Relaxed structures from a DFT study of Sc on Si's site at the C core of the basal 90° Shockley partial in SiC (P63mc)

They can include metastable forms and reference structures, such as a clean host or a free molecule. Learned potentials proposed many of the starting structures, and made any amorphous part.

The defect in the dipole's cell (C448ScSi447, charge +1), relaxed in r2SCAN with forces of up to 0.11 eV/Å left:
896
Lattice="19.5527 -20.1928 -1.5565 17.7566 20.1928 1.5522 0 0 12.3107" pbc="T T T"
C 8.888 -5.5 -0.064
C 17.567 -17.964 -0.013
Si 19.363 -17.339 -0.008
C 19.448 -15.448 -0.011
Si 15.94 -14.789 -0.012
Si 21.241 -14.823 -0.012
C 15.969 -12.902 -0.012
C 21.28 -12.921 -0.014
Si 14.207 -12.269 -0.012
Si 19.512 -12.286 -0.012
Si 24.852 -12.314 -0.02
C 14.204 -10.399 -0.013
C 19.52 -10.395 -0.011
C 24.864 -10.4 -0.015
Si 12.43 -9.784 -0.014
Si 17.743 -9.763 -0.011
Si 23.084 -9.759 -0.012
Si 28.434 -9.766 -0.016
C 12.412 -7.913 -0.019
C 17.721 -7.872 -0.01
C 23.076 -7.846 -0.009
C 28.441 -7.833 -0.009
Si 8.883 -7.347 -0.035
Si 14.171 -7.277 -0.012
Si 19.49 -7.242 -0.009
Si 24.858 -7.205 -0.009
Si 30.234 -7.213 -0.017
C 14.131 -5.402 -0.008
C 19.44 -5.351 -0.007
C 24.831 -5.288 -0.003
C 30.258 -5.29 -0.02
Si 10.643 -4.878 -0.021
Si 5.402 -4.816 -0.019
Si 15.877 -4.748 -0.005
Si 21.203 -4.71 -0.008
Si 32.079 -4.696 -0.011
Si 26.619 -4.63 0.028
C 10.65 -3.046 -0.012
C 5.476 -2.935 -0.015
C 15.783 -2.861 0.003
C 21.094 -2.812 -0.01
C 32.156 -2.785 -0.016
Si 13.998 -2.257 0.008
Si 3.777 -2.242 0.011
Si 19.272 -2.2 -0.004
Si 24.654 -2.13 0.012
Si 30.373 -2.12 -0.028
C 13.814 -0.381 0.038
C 19.073 -0.314 0
C 35.99 -0.305 -0.003
C 26.569 -2.688 0.083
C 4.028 -0.351 0.072
Si 5.904 0.237 0.12
Si 12.032 0.223 0.12
C 11.861 2.06 0.191
Si 27.192 0.549 0.343
Si 9.404 0.202 1.198
C 8.067 -3.027 1.362
Si 25.067 0.539 1.426
C 8.982 2.095 1.389
C 20.215 -17.98 1.534
Si 22.027 -17.361 1.538
C 22.112 -15.465 1.529
C 16.801 -15.43 1.527
Si 23.917 -14.851 1.521
Si 18.582 -14.804 1.526
C 13.326 -12.88 1.528
C 18.62 -12.91 1.526
C 23.949 -12.939 1.521
Si 16.857 -12.277 1.526
Si 22.177 -12.296 1.525
C 11.55 -10.407 1.526
C 16.859 -10.396 1.527
C 22.189 -10.395 1.527
C 27.54 -10.411 1.522
Si 9.773 -9.802 1.523
Si 15.085 -9.771 1.527
Si 20.409 -9.762 1.528
Si 25.761 -9.761 1.524
C 9.765 -7.94 1.511
C 15.063 -7.89 1.526
C 20.392 -7.862 1.53
C 25.762 -7.834 1.529
Si 11.529 -7.319 1.525
Si 16.825 -7.255 1.53
Si 22.168 -7.229 1.53
Si 27.548 -7.197 1.534
C 6.254 -5.457 1.516
C 11.507 -5.46 1.528
C 16.776 -5.371 1.533
C 22.121 -5.332 1.532
C 27.556 -5.271 1.545
Si 8.027 -4.874 1.457
Si 13.242 -4.784 1.531
Si 18.529 -4.727 1.533
Si 23.893 -4.683 1.533
Si 29.381 -4.666 1.532
C 2.877 -2.873 1.543
C 13.168 -2.898 1.545
C 18.422 -2.834 1.537
C 23.784 -2.784 1.534
C 29.449 -2.761 1.532
Si 6.366 -2.36 1.524
Si 11.391 -2.315 1.532
Si 16.617 -2.217 1.544
Si 21.945 -2.18 1.533
Si 33.109 -2.18 1.529
C 21.712 -0.295 1.531
C 33.34 -0.283 1.508
Si 19.904 0.33 1.541
Si 35.154 0.34 1.529
Si 29.929 0.406 1.515
C 19.742 2.221 1.544
Si 10.791 2.754 1.543
Si 21.477 2.871 1.541
Si 31.859 2.903 1.542
C 5.24 4.696 1.536
C 10.697 4.66 1.533
C 16.087 4.717 1.546
C 21.406 4.752 1.545
C 31.92 4.783 1.542
Si 7.056 5.303 1.504
Si 12.478 5.313 1.537
Si 17.848 5.36 1.544
Si 23.151 5.41 1.55
Si 28.429 5.466 1.546
C 7.073 7.229 1.527
C 12.447 7.229 1.54
C 17.807 7.254 1.545
C 23.124 7.285 1.546
C 28.428 7.325 1.542
Si 10.655 7.856 1.54
Si 16.017 7.87 1.544
Si 21.345 7.891 1.544
Si 26.654 7.923 1.546
C 10.66 9.777 1.544
C 16.01 9.766 1.545
C 21.331 9.766 1.542
C 26.645 9.779 1.537
Si 14.23 10.401 1.545
Si 19.558 10.397 1.544
Si 24.868 10.388 1.539
C 14.251 12.311 1.548
C 19.57 12.287 1.545
C 24.866 12.253 1.535
Si 16.039 12.928 1.547
Si 21.345 12.898 1.542
C 16.091 14.824 1.549
C 21.383 14.778 1.543
Si 17.887 15.448 1.549
Si 27.656 -2.11 1.596
C 11.147 -0.442 1.608
C 1.326 -0.319 1.552
C 16.415 -0.333 1.564
Si 3.137 0.302 1.57
Si 14.594 0.289 1.592
C 3.327 2.193 1.556
C 14.451 2.181 1.581
C 30.083 2.291 1.554
C 24.924 2.382 1.551
Si 5.156 2.795 1.551
Si 16.193 2.827 1.56
Si 26.668 3.002 1.595
C 26.67 4.848 1.57
C 17.993 17.346 1.556
Si 16.247 17.991 1.553
C 28.153 -0.244 1.706
C 6.732 -0.525 1.754
C 8.268 -0.524 2.468
Si 8.803 -2.355 2.905
Si 8.881 -7.337 3.045
C 8.875 -5.48 3.02
Si 24.686 -2.131 3.044
C 30.784 -0.251 3.019
C 24.419 -0.243 3.004
Si 7.946 2.721 2.963
C 7.955 4.642 3.023
C 17.561 -17.964 3.065
Si 19.356 -17.338 3.067
C 19.444 -15.447 3.066
Si 15.949 -14.777 3.067
Si 21.237 -14.82 3.064
C 15.975 -12.895 3.067
C 21.278 -12.919 3.063
Si 14.21 -12.271 3.068
Si 19.51 -12.286 3.066
Si 24.855 -12.315 3.057
C 14.207 -10.401 3.066
C 19.519 -10.395 3.067
C 24.866 -10.401 3.063
Si 12.433 -9.789 3.064
Si 17.742 -9.764 3.067
Si 23.085 -9.76 3.065
Si 28.434 -9.768 3.064
C 12.418 -7.924 3.059
C 17.72 -7.873 3.069
C 23.077 -7.847 3.068
C 28.442 -7.833 3.073
Si 14.173 -7.28 3.064
Si 19.489 -7.242 3.069
Si 24.859 -7.207 3.068
Si 30.234 -7.213 3.075
C 14.134 -5.405 3.066
C 19.438 -5.352 3.072
C 24.833 -5.292 3.069
C 30.259 -5.29 3.083
Si 5.406 -4.818 3.065
Si 10.615 -4.832 3.051
Si 15.875 -4.744 3.072
Si 21.202 -4.711 3.071
Si 32.083 -4.702 3.074
Si 26.621 -4.633 3.073
C 5.488 -2.941 3.072
C 10.57 -2.943 3.061
C 15.775 -2.852 3.08
C 21.09 -2.816 3.073
C 32.172 -2.8 3.079
C 26.575 -2.692 3.073
Si 3.778 -2.248 3.08
Si 13.98 -2.245 3.087
Si 19.27 -2.201 3.077
Si 30.401 -2.127 3.071
C 3.961 -0.351 3.109
C 13.709 -0.365 3.143
C 19.069 -0.316 3.077
C 35.986 -0.303 3.077
Si 5.759 0.241 3.144
Si 0.494 0.322 3.095
Si 17.263 0.313 3.092
Si 22.555 0.364 3.052
Si 32.554 0.372 3.058
C 6.06 2.131 3.063
C 11.674 2.116 3.121
C 17.104 2.205 3.094
C 22.368 2.248 3.081
C 32.7 2.258 3.077
C 27.529 2.375 3.142
Si 13.472 2.779 3.096
Si 18.846 2.847 3.085
Si 24.076 2.937 3.101
Si 34.481 2.877 3.077
Si 29.281 3.005 3.088
C 13.387 4.679 3.083
C 18.755 4.732 3.083
C 24.039 4.802 3.098
C 29.301 4.851 3.081
Si 9.765 5.276 3.063
Si 15.165 5.333 3.083
Si 20.508 5.379 3.083
Si 31.072 5.443 3.081
Si 25.786 5.453 3.104
C 9.759 7.208 3.077
C 15.127 7.239 3.083
C 20.471 7.264 3.083
C 25.774 7.314 3.089
Si 7.978 7.857 3.069
Si 13.335 7.857 3.081
Si 18.687 7.88 3.083
Si 23.997 7.909 3.085
Si 29.312 7.926 3.081
C 13.334 9.768 3.084
C 18.675 9.767 3.083
C 23.985 9.772 3.079
Si 11.555 10.416 3.082
Si 16.899 10.398 3.083
Si 22.212 10.393 3.081
C 11.568 12.344 3.086
C 16.918 12.298 3.085
C 22.216 12.271 3.08
Si 13.366 12.947 3.085
Si 18.698 12.917 3.084
Si 23.99 12.87 3.074
C 18.748 14.807 3.087
C 13.407 14.852 3.086
Si 20.534 15.426 3.085
Si 15.218 15.464 3.088
C 15.317 17.366 3.089
Si 18.901 17.977 3.095
Si 11.82 0.217 3.196
Si 27.858 0.572 3.419
Si 8.336 0.214 4.293
C 8.051 -3.007 4.496
Si 29.987 0.544 4.497
C 8.793 2.081 4.499
C 20.211 -17.978 4.602
Si 22.02 -17.357 4.603
C 22.11 -15.463 4.6
C 16.8 -15.433 4.606
Si 18.582 -14.806 4.606
Si 23.915 -14.849 4.593
C 13.323 -12.886 4.606
C 18.62 -12.911 4.605
C 23.949 -12.938 4.595
Si 16.857 -12.277 4.606
Si 22.177 -12.296 4.601
C 11.551 -10.407 4.603
C 16.859 -10.396 4.607
C 22.189 -10.394 4.604
C 27.539 -10.412 4.599
Si 9.774 -9.803 4.598
Si 15.085 -9.77 4.605
Si 20.409 -9.761 4.605
Si 25.761 -9.76 4.603
C 9.766 -7.944 4.584
C 15.062 -7.889 4.605
C 20.393 -7.86 4.607
C 25.76 -7.833 4.607
Si 11.528 -7.319 4.59
Si 16.824 -7.254 4.607
Si 22.17 -7.227 4.607
Si 27.544 -7.189 4.612
C 6.254 -5.463 4.597
C 11.507 -5.459 4.583
C 16.774 -5.37 4.61
C 22.128 -5.326 4.609
C 27.534 -5.248 4.623
Si 8.018 -4.866 4.556
Si 13.247 -4.795 4.605
Si 18.527 -4.727 4.611
Si 23.905 -4.676 4.607
Si 29.337 -4.618 4.609
C 2.881 -2.866 4.62
C 13.182 -2.917 4.616
C 18.418 -2.833 4.615
C 23.818 -2.767 4.601
C 29.333 -2.635 4.605
Si 11.412 -2.366 4.629
Si 6.371 -2.298 4.608
Si 16.614 -2.216 4.619
Si 21.957 -2.179 4.605
Si 33.12 -2.18 4.609
C 1.345 -0.318 4.641
C 16.419 -0.331 4.627
C 21.719 -0.295 4.587
C 33.343 -0.284 4.606
Si 14.602 0.288 4.645
Si 19.905 0.331 4.608
Si 35.151 0.34 4.616
Si 25.12 0.396 4.592
C 3.354 2.189 4.632
C 14.416 2.18 4.63
C 19.744 2.22 4.62
C 24.966 2.287 4.63
C 30.134 2.387 4.621
Si 10.688 2.685 4.609
Si 5.198 2.782 4.624
Si 16.177 2.825 4.625
Si 21.476 2.871 4.618
Si 31.892 2.943 4.619
C 10.657 4.619 4.613
C 5.251 4.687 4.613
C 16.084 4.714 4.622
C 21.405 4.753 4.622
C 26.668 4.836 4.645
C 31.937 4.809 4.619
Si 7.064 5.29 4.587
Si 12.457 5.291 4.619
Si 17.848 5.358 4.621
Si 23.146 5.421 4.626
Si 28.429 5.456 4.629
C 7.078 7.22 4.604
C 12.439 7.214 4.619
C 17.806 7.253 4.621
C 23.122 7.292 4.624
C 28.429 7.319 4.622
Si 10.654 7.849 4.616
Si 16.016 7.869 4.621
Si 21.343 7.894 4.622
Si 26.654 7.921 4.625
C 10.659 9.772 4.619
C 16.01 9.766 4.622
C 21.33 9.768 4.62
C 26.645 9.777 4.615
Si 14.231 10.401 4.621
Si 19.558 10.398 4.621
Si 24.869 10.388 4.617
C 14.25 12.312 4.623
C 19.57 12.287 4.622
C 24.867 12.255 4.612
Si 16.039 12.928 4.624
Si 21.345 12.899 4.62
C 16.09 14.825 4.625
C 21.384 14.778 4.621
Si 17.887 15.449 4.626
C 17.992 17.349 4.633
Si 16.245 17.992 4.63
Si 27.39 -2.082 4.664
C 6.585 -0.403 4.686
Si 3.171 0.299 4.666
Si 26.67 2.983 4.669
C 11.024 -0.539 4.84
C 26.9 -0.236 4.77
C 9.478 -0.557 5.513
Si 8.97 -2.385 5.97
C 17.566 -17.964 6.142
Si 19.362 -17.339 6.145
C 19.448 -15.448 6.144
Si 15.94 -14.789 6.144
Si 21.24 -14.823 6.142
C 15.969 -12.903 6.144
C 21.28 -12.921 6.141
Si 14.207 -12.269 6.144
Si 19.512 -12.286 6.143
Si 24.852 -12.314 6.134
C 14.205 -10.399 6.143
C 19.52 -10.395 6.144
C 24.864 -10.399 6.141
Si 12.43 -9.785 6.142
Si 17.743 -9.763 6.144
Si 23.084 -9.759 6.143
Si 28.434 -9.766 6.14
C 12.412 -7.914 6.138
C 17.721 -7.872 6.145
C 23.076 -7.846 6.146
C 28.441 -7.833 6.146
Si 8.882 -7.351 6.12
Si 14.171 -7.278 6.144
Si 19.49 -7.241 6.146
Si 24.858 -7.205 6.147
Si 30.234 -7.213 6.139
C 8.887 -5.505 6.092
C 14.131 -5.404 6.148
C 19.439 -5.351 6.148
C 30.258 -5.29 6.135
Si 10.642 -4.887 6.137
Si 5.405 -4.813 6.133
Si 21.203 -4.71 6.147
Si 32.079 -4.696 6.144
C 10.648 -3.061 6.147
C 5.481 -2.928 6.134
C 21.094 -2.812 6.145
C 32.156 -2.786 6.139
Si 30.373 -2.121 6.127
C 24.272 -0.261 6.108
C 30.638 -0.223 6.083
Si 22.503 0.36 6.136
Si 32.501 0.376 6.128
C 11.694 2.121 6.131
Si 7.952 2.721 6.092
C 7.956 4.644 6.125
Si 7.978 7.857 6.147
C 24.831 -5.288 6.152
Si 15.875 -4.746 6.15
Si 26.619 -4.631 6.183
C 15.777 -2.855 6.158
C 26.569 -2.688 6.238
Si 13.988 -2.25 6.162
Si 3.782 -2.239 6.165
Si 19.271 -2.2 6.151
Si 24.655 -2.13 6.167
C 13.791 -0.364 6.187
C 4.04 -0.347 6.224
C 19.073 -0.314 6.154
C 35.99 -0.305 6.15
Si 11.989 0.23 6.229
Si 0.486 0.324 6.165
Si 17.254 0.313 6.168
C 6.086 2.14 6.179
C 17.096 2.204 6.16
C 22.361 2.248 6.155
C 32.691 2.258 6.155
C 27.519 2.357 6.219
Si 13.477 2.792 6.16
Si 18.842 2.844 6.159
Si 24.074 2.94 6.152
Si 34.478 2.873 6.158
Si 29.272 2.96 6.175
C 13.39 4.687 6.159
C 18.754 4.73 6.16
C 24.037 4.803 6.159
C 29.295 4.824 6.167
Si 9.763 5.279 6.15
Si 15.166 5.336 6.16
Si 20.507 5.377 6.161
Si 31.066 5.433 6.16
Si 25.787 5.45 6.177
C 9.759 7.21 6.152
C 15.129 7.24 6.159
C 20.47 7.264 6.16
C 25.774 7.312 6.166
Si 13.335 7.856 6.159
Si 18.687 7.88 6.16
Si 23.997 7.908 6.162
Si 29.313 7.927 6.159
C 13.336 9.765 6.158
C 18.675 9.766 6.16
C 23.986 9.771 6.157
Si 11.557 10.411 6.159
Si 16.899 10.398 6.161
Si 22.212 10.392 6.159
C 11.574 12.333 6.162
C 16.918 12.299 6.162
C 22.216 12.27 6.158
Si 13.368 12.945 6.163
Si 18.698 12.918 6.162
Si 23.99 12.867 6.152
C 13.413 14.849 6.167
C 18.749 14.809 6.164
Si 20.535 15.43 6.163
Si 15.221 15.463 6.166
C 15.324 17.364 6.169
Si 18.905 17.979 6.174
Si 5.923 0.243 6.276
Si 27.194 0.549 6.498
Si 9.397 0.203 7.368
C 8.064 -3.03 7.516
Si 8.026 -4.876 7.612
Si 25.067 0.539 7.583
C 8.963 2.092 7.572
C 20.214 -17.981 7.687
Si 22.025 -17.363 7.687
C 22.111 -15.467 7.682
C 16.802 -15.431 7.682
Si 23.916 -14.854 7.675
Si 18.583 -14.805 7.682
C 13.326 -12.88 7.683
C 18.621 -12.911 7.682
C 23.95 -12.941 7.676
Si 16.857 -12.277 7.682
Si 22.178 -12.297 7.68
C 11.55 -10.407 7.681
C 16.859 -10.396 7.682
C 22.19 -10.395 7.682
C 27.536 -10.405 7.677
Si 9.773 -9.802 7.679
Si 15.085 -9.771 7.682
Si 20.409 -9.763 7.683
Si 25.759 -9.758 7.68
C 9.764 -7.94 7.667
C 15.063 -7.89 7.682
C 20.392 -7.862 7.685
C 25.76 -7.833 7.685
Si 11.529 -7.319 7.682
Si 16.825 -7.254 7.685
Si 22.167 -7.229 7.685
Si 27.548 -7.197 7.689
C 6.253 -5.458 7.67
C 11.507 -5.46 7.687
C 16.775 -5.37 7.688
C 22.121 -5.332 7.687
C 27.556 -5.271 7.7
Si 13.241 -4.783 7.686
Si 18.529 -4.726 7.688
Si 23.893 -4.683 7.688
Si 29.381 -4.666 7.688
C 2.876 -2.873 7.694
C 13.167 -2.896 7.699
C 18.421 -2.833 7.691
C 23.784 -2.783 7.689
C 29.449 -2.761 7.688
Si 6.363 -2.362 7.679
Si 11.391 -2.313 7.681
Si 16.615 -2.216 7.698
Si 21.944 -2.18 7.688
Si 33.109 -2.18 7.684
C 11.15 -0.438 7.742
C 1.324 -0.319 7.703
C 16.411 -0.332 7.715
C 21.712 -0.295 7.686
C 33.34 -0.283 7.663
Si 3.133 0.302 7.716
Si 14.588 0.292 7.738
Si 19.903 0.331 7.696
Si 35.154 0.34 7.684
Si 29.929 0.406 7.67
C 3.318 2.193 7.694
C 14.432 2.183 7.695
C 19.742 2.221 7.698
C 30.083 2.291 7.71
C 24.924 2.381 7.707
Si 5.144 2.797 7.681
Si 10.773 2.753 7.673
Si 16.181 2.825 7.696
Si 21.477 2.871 7.697
Si 31.859 2.903 7.698
C 5.237 4.697 7.685
C 10.691 4.661 7.689
C 16.084 4.716 7.698
C 21.406 4.751 7.7
C 26.67 4.848 7.725
C 31.92 4.783 7.698
Si 7.054 5.303 7.665
Si 12.474 5.313 7.702
Si 17.846 5.359 7.698
Si 23.151 5.41 7.705
Si 28.43 5.466 7.702
C 7.073 7.229 7.68
C 12.446 7.229 7.699
C 17.806 7.253 7.698
C 23.124 7.284 7.701
C 28.429 7.325 7.697
Si 10.653 7.855 7.693
Si 16.017 7.869 7.699
Si 21.345 7.891 7.699
Si 26.654 7.923 7.702
C 10.66 9.777 7.695
C 16.009 9.766 7.699
C 21.331 9.766 7.698
C 26.645 9.779 7.693
Si 14.23 10.401 7.699
Si 19.558 10.397 7.699
Si 24.868 10.387 7.695
C 14.251 12.311 7.701
C 19.571 12.287 7.7
C 24.865 12.251 7.69
Si 16.039 12.928 7.702
Si 21.346 12.899 7.697
C 16.091 14.824 7.704
C 21.385 14.78 7.698
Si 17.887 15.448 7.704
C 17.993 17.346 7.709
Si 16.246 17.991 7.707
Si 27.656 -2.11 7.752
Si 26.669 3.002 7.751
C 6.725 -0.528 7.909
C 28.153 -0.244 7.861
C 8.254 -0.533 8.629
Si 8.797 -2.354 9.06
C 11.782 2.072 9.106
Si 7.866 2.703 9.113
C 17.563 -17.964 9.221
Si 19.359 -17.339 9.224
C 19.446 -15.448 9.222
Si 15.95 -14.777 9.222
Si 21.239 -14.823 9.22
C 15.975 -12.896 9.222
C 21.279 -12.921 9.219
Si 14.21 -12.271 9.223
Si 19.511 -12.287 9.221
Si 24.856 -12.316 9.213
C 14.207 -10.401 9.222
C 19.519 -10.395 9.222
C 24.865 -10.4 9.219
Si 12.433 -9.789 9.22
Si 17.742 -9.765 9.222
Si 23.084 -9.76 9.221
Si 28.434 -9.766 9.219
C 12.418 -7.923 9.215
C 17.721 -7.873 9.223
C 23.076 -7.846 9.223
C 28.441 -7.832 9.228
Si 8.882 -7.334 9.201
Si 14.173 -7.278 9.22
Si 19.49 -7.242 9.224
Si 24.858 -7.206 9.223
Si 30.234 -7.213 9.23
C 8.876 -5.476 9.176
C 14.134 -5.403 9.222
C 19.438 -5.352 9.227
C 24.832 -5.291 9.224
C 30.259 -5.29 9.239
Si 5.403 -4.822 9.218
Si 10.616 -4.822 9.208
Si 15.876 -4.745 9.227
Si 21.201 -4.711 9.226
Si 32.084 -4.703 9.23
Si 26.621 -4.632 9.229
C 5.48 -2.949 9.223
C 10.569 -2.927 9.218
C 15.778 -2.854 9.235
C 21.09 -2.816 9.227
C 32.172 -2.8 9.234
C 26.575 -2.691 9.228
Si 3.771 -2.253 9.233
Si 13.986 -2.247 9.242
Si 19.27 -2.201 9.231
Si 24.686 -2.131 9.2
Si 30.401 -2.127 9.226
C 19.067 -0.316 9.231
C 30.785 -0.252 9.174
C 35.985 -0.303 9.231
C 24.418 -0.242 9.16
Si 0.493 0.321 9.248
Si 17.259 0.314 9.244
Si 22.554 0.364 9.207
Si 32.555 0.371 9.213
C 5.99 2.126 9.191
C 17.093 2.205 9.239
C 22.366 2.248 9.237
C 32.701 2.258 9.233
Si 13.481 2.779 9.232
Si 18.838 2.846 9.236
Si 34.483 2.876 9.232
Si 29.281 3.005 9.244
C 7.946 4.637 9.18
C 13.392 4.684 9.238
C 18.753 4.732 9.237
C 29.301 4.851 9.237
Si 9.766 5.289 9.232
Si 15.163 5.336 9.239
Si 20.506 5.378 9.238
Si 31.072 5.443 9.236
C 9.749 7.226 9.219
C 15.131 7.242 9.237
C 20.47 7.264 9.238
C 25.774 7.313 9.244
Si 7.977 7.863 9.222
Si 13.339 7.863 9.24
Si 18.687 7.88 9.237
Si 23.997 7.909 9.24
Si 29.312 7.926 9.237
C 13.336 9.773 9.236
C 18.675 9.766 9.237
C 23.985 9.771 9.235
Si 11.554 10.414 9.237
Si 16.899 10.399 9.238
Si 22.211 10.393 9.236
C 11.568 12.344 9.24
C 16.917 12.298 9.24
C 22.216 12.27 9.235
Si 13.365 12.947 9.239
Si 18.698 12.917 9.239
Si 23.989 12.869 9.228
C 18.748 14.807 9.241
C 13.407 14.852 9.241
Si 20.534 15.426 9.239
Si 15.218 15.464 9.242
C 15.317 17.366 9.244
Si 18.901 17.977 9.248
C 3.941 -0.356 9.26
C 13.725 -0.373 9.294
Si 5.732 0.234 9.292
Si 11.862 0.231 9.305
C 27.529 2.375 9.298
Si 24.075 2.937 9.257
C 24.038 4.802 9.254
Si 25.786 5.452 9.259
Si 27.859 0.572 9.576
Si 8.259 0.192 10.454
C 8.503 1.999 10.647
C 9.766 -7.942 10.739
Si 11.528 -7.316 10.745
C 11.507 -5.454 10.738
Si 8.016 -4.863 10.712
C 8.045 -3.004 10.653
C 21.716 -0.295 10.742
Si 25.12 0.396 10.748
Si 29.986 0.544 10.652
Si 7.063 5.288 10.741
C 20.213 -17.979 10.763
Si 22.024 -17.36 10.766
C 22.111 -15.465 10.758
C 16.8 -15.433 10.761
Si 23.916 -14.853 10.751
Si 18.583 -14.806 10.762
C 13.323 -12.886 10.762
C 18.621 -12.912 10.761
C 23.95 -12.94 10.751
Si 16.857 -12.277 10.762
Si 22.178 -12.297 10.757
C 11.55 -10.407 10.758
C 16.859 -10.396 10.762
C 22.19 -10.395 10.76
C 27.535 -10.406 10.755
Si 9.774 -9.802 10.753
Si 15.085 -9.77 10.76
Si 20.409 -9.762 10.761
Si 25.76 -9.758 10.758
C 15.063 -7.888 10.76
C 20.394 -7.86 10.763
C 25.759 -7.831 10.763
Si 16.825 -7.254 10.762
Si 22.17 -7.227 10.763
Si 27.543 -7.188 10.767
C 6.253 -5.462 10.752
C 16.775 -5.371 10.765
C 22.128 -5.326 10.764
C 27.533 -5.247 10.779
Si 13.246 -4.79 10.76
Si 18.528 -4.727 10.766
Si 23.904 -4.676 10.763
Si 29.337 -4.618 10.764
C 2.878 -2.869 10.776
C 13.181 -2.91 10.771
C 18.42 -2.834 10.77
C 23.818 -2.767 10.756
C 29.333 -2.635 10.761
Si 6.352 -2.313 10.762
Si 11.414 -2.336 10.783
Si 16.617 -2.217 10.774
Si 21.956 -2.179 10.76
Si 33.121 -2.18 10.765
Si 27.389 -2.082 10.82
C 6.535 -0.437 10.838
C 1.339 -0.32 10.796
C 16.424 -0.332 10.782
C 33.344 -0.284 10.761
Si 3.162 0.295 10.821
Si 14.609 0.288 10.801
Si 19.902 0.331 10.763
Si 35.152 0.34 10.771
C 3.34 2.185 10.788
C 14.426 2.178 10.784
C 19.738 2.22 10.774
C 24.965 2.287 10.785
C 30.135 2.387 10.776
Sc 10.611 2.551 10.822
Si 5.176 2.777 10.776
Si 16.178 2.825 10.779
Si 21.471 2.871 10.773
Si 31.893 2.943 10.774
Si 26.669 2.983 10.824
C 5.246 4.684 10.769
C 16.086 4.716 10.777
C 10.664 4.76 10.767
C 21.404 4.752 10.777
C 26.667 4.836 10.801
C 31.937 4.809 10.774
Si 12.45 5.305 10.773
Si 17.848 5.358 10.776
Si 23.145 5.421 10.782
Si 28.429 5.456 10.785
C 7.079 7.222 10.759
C 12.455 7.234 10.775
C 17.808 7.253 10.776
C 23.121 7.291 10.779
C 28.428 7.319 10.778
Si 10.655 7.843 10.771
Si 16.018 7.871 10.776
Si 21.343 7.893 10.777
Si 26.654 7.921 10.78
C 10.658 9.773 10.774
C 16.01 9.767 10.777
C 21.33 9.768 10.775
C 26.645 9.777 10.771
Si 14.23 10.403 10.777
Si 19.557 10.397 10.776
Si 24.869 10.389 10.772
C 14.25 12.313 10.778
C 19.569 12.286 10.777
C 24.867 12.257 10.767
Si 16.039 12.928 10.779
Si 21.344 12.897 10.775
C 16.09 14.825 10.781
C 21.382 14.776 10.776
Si 17.887 15.449 10.781
C 17.992 17.348 10.787
Si 16.245 17.992 10.785
C 26.899 -0.236 10.926
C 11.03 -0.491 11.005
C 9.468 -0.538 11.663
Si 8.969 -2.377 12.124
C 30.638 -0.223 12.238
Si 7.891 2.706 12.238
C 24.27 -0.261 12.263
Si 0.487 0.323 12.324
Si 17.254 0.313 12.325
Si 22.502 0.359 12.291
Si 32.501 0.376 12.283
C 17.092 2.204 12.322
C 22.36 2.248 12.309
C 32.692 2.258 12.311
Si 13.522 2.792 12.344
Si 18.839 2.844 12.316
Si 24.072 2.94 12.307
Si 34.479 2.873 12.313
Si 29.272 2.96 12.33
C 7.951 4.639 12.279
C 13.401 4.691 12.315
C 18.754 4.731 12.316
C 24.037 4.803 12.314
C 29.295 4.824 12.322
Si 9.767 5.297 12.291
Si 15.169 5.341 12.314
Si 20.507 5.377 12.316
Si 31.066 5.433 12.315
Si 25.786 5.45 12.333
C 9.751 7.23 12.322
C 15.134 7.244 12.315
C 20.47 7.264 12.316
C 25.774 7.312 12.321
Si 7.977 7.864 12.304
Si 13.341 7.863 12.311
Si 18.687 7.88 12.316
Si 23.997 7.909 12.317
Si 29.313 7.927 12.314
C 13.338 9.771 12.316
C 18.674 9.766 12.316
C 23.986 9.772 12.312
Si 11.556 10.41 12.314
Si 16.899 10.399 12.316
Si 22.212 10.392 12.314
C 11.574 12.333 12.318
C 16.917 12.299 12.318
C 22.216 12.27 12.313
Si 13.368 12.944 12.319
Si 18.698 12.917 12.317
Si 23.99 12.868 12.308
C 13.413 14.848 12.322
C 18.747 14.808 12.319
Si 20.534 15.427 12.318
Si 15.221 15.463 12.321
C 15.324 17.364 12.324
Si 18.902 17.977 12.33
C 6.041 2.133 12.353
C 27.519 2.357 12.374
